compound  space group  functional  formation energy from the elements [eV per atom]
Cs₂KRbAu₄Se₄  Imm2, #44  HSE06  -0.83